Simulation summary

heavily mercury-doped InP (F-43m, 1.2×10²¹ dopant atoms/cm³ on 6.25% of the indium sites) (periodic array of neutral dopants, at the undoped r2SCAN+rVV10 lattice, no spin-orbit coupling) was studied in TASK on r²SCAN geometries (remark: not checked against measurements), where its no. of itinerant holes per dopant atom equals 1.
the gas-phase reaction MoO₂(CH₃O)Cl + CH₃OH → MoO₂(CH₃O)₂ + HCl was studied in CCSD(T)//ωB97X-D3(BJ) (remark: the same calculation in ωB97M-V missed its lab check on activation energies; its basis overbinds saddles with such heavy atoms, so the barrier is probably too low), where its ΔH‡(298 K) relative to separated reactants on the singlet surface equals 21.4 kJ/mol.
Within TASK on r²SCAN geometries, GaN (hexagonal, P63mc) with 6.25% Zr occupancy on the Ga site (2.7×10²¹ cm⁻³) (periodic array of neutral dopants, at the undoped r2SCAN lattice, no spin-orbit coupling) (remark: the same calculation in HSE06 missed its lab check; dopant states pin the Fermi level, so the carrier count is an estimate) is found to have a Burstein–Moss shift of the undoped host at the same electron concentration in the rigid-band approximation of 1.730 eV, an electron optical mass (pristine host, rigid-band model, same carrier concentration) of 0.487 m0 and an unscreened free-carrier plasma energy from rigid filling of the undoped host's conduction bands to the same electron concentration of 2.12 eV.
polar orthorhombic (Pca21) ZrO2 with La on 6.25% of the cation sites and compensating vacancies on 1.56% of the O sites ((111) film at -1% biaxial strain, one quasi-random Zr30La2O63 cell, uniform polarization reversal through the tetragonal structure) was studied in HSE06 on r²SCAN+rVV10 geometries (remark: not checked against measurements), where its ΔEsw (switching barrier) equals 45.6 meV per formula unit.
Within r²SCAN, an O atom (bonded to 4 In; to 3 In without the defect; 2.78 Å from the defect) at an O vacancy (charge +2; the missing O was bonded to 4 In; nearest metals In at 2.4 Å, In at 2.4 Å, In at 2.6 Å, In at 2.7 Å and In at 3.6 Å) in amorphous In-Zn oxide (In:Zn = 5:1) (remark: such values missed their lab check; a learned potential made the glass; the sign means little, as η is near 1) is found to have a ¹⁷O C_Q of -4.13 MHz and an asymmetry ηQ of the quadrupole coupling tensor of 0.90.
Within HSE06, an interfacial N dangling bond backed by three Ga, with F added, in Si₃N₄ on the polar faces of GaN (1.0 Å into the GaN from interface 2, the N face, (000-1), of GaN against Si3N4) (remark: one site in one model; a lower structure may be missing; the passivant doesn't stay bonded at the defect; the defect moves or rebonds away from this site; its depth differs with its charge; this method missed its lab check) is found to have an E(-1/-2) − EV, with EV of GaN of 1.87 eV.
Within RPBE ΔSCF on r²SCAN+rVV10 geometries, an O atom (bonded to C and Al, and to Ta of the surface) of intact adsorbed AlMe2(OiPr) on distorted, bare (100) slab of cubic TaN (coverage 0.65 per nm²) (remark: its lab check passed, but had no case like this; the thin slab distorts; the surface is metastable, as it has a lower form; the slab is probably too thin, so it may be 0.4 eV off) is found to have an O 1s binding energy (referenced to the Fermi level, calibrated to one measured line) of 532.67 eV.
Within r²SCAN+rVV10//rev-vdW-DF2, bond cleavage in CoCl₂* yielding CoCl* and Cl* on the Al/Co-terminated (110) facet of CoAl decorated with Co adatoms at 17.6 nm⁻² (0.91 nm² cell) (remark: the same calculation in rev-vdW-DF2 missed its lab check on clean surfaces' barriers; the energy of spin polarization is rev-vdW-DF2's; an adsorbed state may be short-lived; the barrier may be too high, as the path starts above the reactants' lowest state; the slab's lower magnetic state isn't used; may be off by tenths of an eV, from the treatment of spin) is found to have a reverse activation energy relative to the separately adsorbed products of 0.58 eV.
The reaction Co(C5H5)(CO)* → Co(C5H5)* + CO* (further dissociation; following CoCp(CO)2 → Co(C5H5)(CO)* + CO*; the grafted Co is bonded to three Cu of the surface) on clean (111) surface of Cu (0.88 nm² cell) was studied in transition-state theory on r²SCAN+rVV10 (remark: not checked against measurements), where its lg(k/s⁻¹) at 100 °C equals 2.6, its lg(k/s⁻¹) at 200 °C equals 4.9, its lg(k/s⁻¹) at 300 °C equals 6.4 and its lg(k/s⁻¹) at 400 °C equals 7.4.
A surface Zn atom (bonded to 4 O; 1.3 Å below the adsorbate-free surface's top heavy atom; one of 2 alike) beside reacted HCl (split into Cl (on Zn) and H (on O)) on hydroxylated wurtzite ZnO(0001), with 5.6 bridging OH per nm² (coverage 0.92 per nm²) was studied in r²SCAN on r²SCAN+rVV10 geometries (remark: the slab has an unscreened polarization field; other products may be lower), where its Bader atomic charge q(Zn) in the electronic ground state equals 1.28 e, its q_Bader(Zn) with the core hole (hole charge included) equals 1.85 e and its CLS_max − CLS_min for Zn 2p3/2 over like atoms (initial state) equals 0.07 eV.
the cleavage of the Ti–O bond by aqueous F⁻ in the Ti(OH)₃-OTi(OH)₃ cluster model of TiO₂ (2 further explicit waters, etchant at 1 mol/L, a path on which the metal first binds the new group) was studied in ωB97M-V/SMD//B3LYP-D4 (remark: this method missed its lab check; the metal has fewer neighbors than in many solids, so may react far more easily than its film; the metal may hold too few waters; ωB97M-V's barriers on metals are below measured ones; forms with a further bridge, which can be much lower, were left out), where its overall free-energy barrier ΔG‡ (25 °C, largest climb from the reactants or any earlier minimum) equals 41.4 kJ/mol and its log10 k (Eyring, per bond, k in s⁻¹, 25 °C, 1 M etchant) equals 5.5.
Within HSE06 ΔSCF, an O atom (bonded to 3 Al at 1.77 to 1.84 Å; 2.6 Å from the defect's centre; 3.8 Å into the amorphous Al2O3 from the other interface) at an O vacancy (charge +2; 5.2 Å into the amorphous Al2O3 from the interface) in a stack of amorphous Al₂O₃ capped with amorphous ZrO₂ (remark: atoms' shifts narrowly missed their lab check; one small model of the interface; includes a wider rearrangement of the stack) is found to have a XPS binding-energy shift of O 1s from the same atom's defect-free value of 0.57 eV.
Within binary-encounter-Bethe (BEB) theory on Hartree-Fock orbitals with an ωB97M-V threshold, gaseous POCl3 (name: phosphoryl chloride) (remark: this method missed its lab check) is found to have a maximum total electron-impact ionization cross section of 12.2 Å².
Within r²SCAN, an O atom (bonded to 1 In and 3 Zn; 3.97 Å from the defect) at interstitial H (charge +1; as a hydroxyl; nearest metals Zn at 2.4 Å, Zn at 2.5 Å, Zn at 2.6 Å, In at 2.7 Å and Zn at 3.0 Å) in amorphous ternary oxide containing indium and zinc in a mole ratio of 1 to 2 (remark: not checked against measurements; a learned potential made the glass; without the cell's charged background, about 0.2 eV higher per unit of positive charge; with the core hole its sign may differ) is found to have an O 1s BE shift (initial state only) vs. mean O BE of the defect-free film of 0.03 eV and a change in the atom's initial-state O 1s binding energy on introducing the defect of 0.02 eV.
N_O in α-alumina (net spin 0 μB at charge +1 and 1 μB at charge 0) was studied in HISS + one-dimensional multiphonon theory with HSE06 coupling (remark: the spin is unsure; a lower electronic state was found; one vibration describes it poorly; such values missed their lab check badly, and real capture can be far faster), where its direct non-radiative multiphonon capture cross-section for holes at 300 K, defect initially in charge state 0 equals 2.7e-15 cm².
The etch step (*Ge)GeBr3 + F(g) → *Ge• + GeBr3F(g) (F• breaking the last Ge-Ge back bond; once the site has reacted with 2 Br2) on mono-Br-terminated Ge(100)-(2×1) (one Br bonded to each dimer atom) (1.28 nm² cell) was studied in r²SCAN+rVV10 (remark: this method missed its lab check on barriers; includes the strain of a crowded layer; semilocal DFT tends to lower or remove radicals' barriers), where its intrinsic activation energy (relative to the adsorbed reactant) equals 0.06 eV and its ETS relative to the separated reactants equals -0.90 eV.
Within rev-vdW-DF2, the C(CH₂CH)CHCHCHCH ring adsorbed on Ir(100) is found to have a minimum bond length from adsorbed-species carbon to surface iridium of 2.09 Å and a r_max(C–C), adsorbate-internal bonds of 1.52 Å.
Within PBE0-D3(BJ)//ωB97X-D3(BJ), the gas-phase protolysis Sb(N(CH3)2)3 + CH3OH → Sb(N(CH3)2)2(CH3O) + HN(CH3)2 is found to have a heat of reaction ΔH at 298 K of -28.9 kJ/mol.
An O atom (bonded to 3 In and 1 Ga; 3.67 Å from the defect) at an O vacancy holding one H (charge -1; as H on metal; the missing O was bonded to 3 In and 1 Ga; nearest metals Ga at 1.7 Å, In at 2.0 Å, In at 2.4 Å, In at 2.7 Å and In at 2.9 Å) in amorphous In-Ga oxide (In:Ga = 1:1) was studied in LAK on r²SCAN geometries (remark: such values missed their lab check; a learned potential made the glass; the structure isn't a minimum in HSE06; it may ionize in a larger cell; metals trap two of the electrons, and in HSE06 such forms are almost never as stable as charge +1), where its ¹⁷O C_Q equals 3.83 MHz.
An O atom (bonded to 3 Ga; 2.76 Å from the defect) at an O vacancy (charge 0; the missing O was bonded to 4 Ga; nearest metals Ga at 1.5 Å, Ga at 2.0 Å, Ga at 2.3 Å, Ga at 2.4 Å and Ga at 3.3 Å) in amorphous ternary oxide containing indium and gallium in a mole ratio of 1 to 5 was studied in HSE06 on r²SCAN geometries (remark: such values missed their lab check; a learned potential made the glass; the sign means little, as η is near 1), where its ¹⁷O C_Q equals 4.64 MHz.
The band of the rock of CH3 bonded to N (mixed with the antisymmetric deformation of CH3 bonded to N; the highest in wavenumber of 3 such; 3 modes per cell) at the reacting site after the step La-O-H* + Hf(NMe2)4 → La-O-Hf(NMe2)3* + HNMe2 (earlier: LaCp3 binds at O-H and loses Cp as CpH, then H2O replaces the grafted group's Cp with OH, releasing CpH (twice)) on OH-terminated α-cristobalite SiO₂(101) with 4.9 single Si-OH groups per nm² (1.6 nm² cell) was studied in PBEsol (remark: not checked against measurements; another conformer than in r2SCAN+rVV10; other bonds also changed, which the equation doesn't show; the product may have lower forms), where its IIR per cell (E ⊥ surface) equals 11 km/mol.
One Kr atom in amorphous La2Si2O7 was studied in r²SCAN on r²SCAN+rVV10 geometries (remark: not checked against measurements; a learned potential made the glass; in some cells a lower path may be missing, or the top is approximate, as no saddle converged, or what the saddle joins is unconfirmed, or one of the path's saddles is unconfirmed, so the barrier may be too low, or the energy may include a settling of the glass, or the gas only turns or shifts at the saddle), where its permeation energy barrier ΔE_perm (top of the easiest pathway through the glass, with the free gas as zero), median value for 5 cells equals 3.73 eV.
Within r²SCAN+rVV10, yttrium and vanadium co-doped tetragonal-phase HfO₂ (P42/nmc), at 3.12% and 3.12% of cation sites, respectively (stress-free, one quasi-random Hf30YVO64 cell) (remark: not checked against measurements; the tetragonal cell is distorted, and is tetragonal only on average; the cell is held, and may deform if free) is found to have a ⟨ε∞⟩ of 4.77.
Within harmonic transition-state theory on RPBE//rev-vdW-DF2, Si₂H₆(ads) → SiH₃SiH₂(ads) + H(ads) on iPr-amd-precovered (1.3 nm⁻²) Ni/Si-terminated NiSi(111) (1.54 nm² cell, iPr-amd: N,N'-diisopropylacetamidinate) (remark: an adsorbed state may be short-lived; the layer rearranges into a higher form than its reference, and a lower one may exist; the barrier may be far too high, as the top wasn't joined to the reactant; no saddle, as the path falls straight to the products; the reactant is unbound in this method, so this means little) is found to have a log10(k1/s⁻¹), forward step, T = 200 °C of 4.2, a log10(k1/s⁻¹), forward step, T = 300 °C of 5.6 and a log10(k1/s⁻¹), forward step, T = 400 °C of 6.5.
the Ge(SiH₃)₃-H cluster modelling SiGe, with its Ge-H bond oxidized by H₂O₂ + HF in aqueous solution (3 further explicit waters, etchant at 1 mol/L, its parts already together, one-step oxidation) was studied in ωB97M-V/C-PCM//B3LYP-D4 (remark: this method missed its lab check; the change with temperature is unreliable; B3LYP-D4 and ωB97M-V disagree, so the saddle may be misplaced; probably too high, as this functional overestimates saddles with a long O-O bond; ωB97M-V's barriers for Ge and SiGe are far above those from measured etch rates), where its per-bond log10 TST rate (rate in s⁻¹) for 1 M preassociated etchant at T = 80 °C equals -11.3.
Within LAK + defect scattering theory, interstitial Ti next to a vacancy of Ni in NiSi2 (Fm-3m) (in a hole beside the vacant site) (remark: not checked against measurements; the real crystal may never be dilute in its defects) is found to have a Δρ0/c in the dilute limit of 23.3 μΩ cm per at.%.
The 18 Ga atoms in amorphous InGaZnO_x (In/Ga/Zn molar ratio 1/1/2) (defect-free, quenched sample 7) was studied in r²SCAN (remark: not checked against measurements; a learned potential made the glass), where its width (standard deviation) of the distribution of initial-state 1s shifts over gallium atoms equals 0.22 eV, its lowest initial-state Ga 1s core-level shift (CLS) with respect to the mean binding energy equals -0.56 eV and its most positive initial-state Ga 1s chemical shift from the average binding energy of these gallium atoms equals 0.36 eV.
A PKA on the Te sublattice of antimony telluride (Sb₂Te₃) (tetradymite structure, bonded to 3 Sb, 140-atom cell at 0 K, at r2SCAN+rVV10's lattice, kicked along [0.93 -1 0.07 -0.01], 36° from pointing at a bonded neighbour, on a line that passes 1.8 Å from the Sb atom 2.4 Å ahead) was studied in r²SCAN molecular dynamics (remark: not checked against measurements; from the kinematics of one head-on collision with a free atom), where its minimum incident Xe ion energy to transfer the threshold displacement energy (any surviving defect) equals 7.93 eV and its minimum electron kinetic energy to reach the recoil threshold for any residual lattice damage equals 345 keV.
Within r²SCAN ΔSCF on r²SCAN+rVV10 geometries, an O atom (in OH; bonded to H, and to Ti of the surface) of the adsorbed product of the step H2O → OH* + H* (H2O dissociates at a bond to H) on bare r-TiO₂(110) (rutile phase) (coverage 0.87 per nm²) (remark: the product may have lower forms) is found to have an EB(O 1s) (adsorbate-free surface E_vac = 0, calibrated to one experimental line) of 537.06 eV, an oxygen 1s core-electron binding energy shift (ΔCEBE) from the same level in the substrate of 1.00 eV, an initial-state contribution to the O 1s core-level shift relative to the substrate peak of -0.14 eV and a ΔBE_final(O 1s) vs. substrate peak of 1.14 eV.
O interstitial near the Si₂N₂O–Si(001) interface (4.4 Å into the amorphous Si2N2O from interface 1, bonded to 2 Si at charge 0, bonded to 3 Si at charge -2, Fermi level at the VBM of Si, against O2 molecules) was studied in HSE06 (remark: one site in one model; not converged with the cell's size; not checked against measurements), where its formation energy (q = -2) equals 1.24 eV.
A Ge atom (bonded to 4 Ge at 2.45 to 2.46 Å; 8.4 Å into the Ge from the interface) in a stack of GeO₂ layer on the (001) surface of germanium was studied in HSE06 (remark: one small model of the interface), where its IAO atomic charge of germanium in the electronic ground state equals 0.00 e.
Within r²SCAN, polar orthorhombic (Pca21) ZrO₂ with Sr on 6.25% of the cation sites and W on 6.25% of the cation sites (stress-free, one quasi-random Zr28Sr2W2O64 cell, single domain, axis 1 the long one and 3 along the polarization as counted from fluorite) (remark: not checked against measurements) is found to have a C11 of 204 GPa, a C22 of 330 GPa, a C33 of 328 GPa, a C23 of 99 GPa, a C13 of 47 GPa and a C12 of 71 GPa.